Calculated properties

| Crystal | Symmetry | System | Method | Electron affinity [eV] |
|---|---|---|---|---|
| Sc3GaAlN5 | Imm2 | (010) surface, 8.8 Å film | HSE06 hybrid DFT | 2.6 |